Computed values

monoclinic (P21/c) HfO2 with Ba on 3.12% of the cation sites and compensating vacancies on 1.56% of the O sites, clamped to the polar phase's (111) plane at +2% biaxial strain, in its own lowest orientation, one quasi-random Hf31BaO63 cell by r2SCAN+rVV10 => average effective coordination number of Ba 6.3, mean bond length around Ba 2.573 Å, average effective coordination number of Hf 6.6, mean bond length around Hf 2.122 Å, average effective coordination number of O 3.3, mean bond length around O 2.120 Å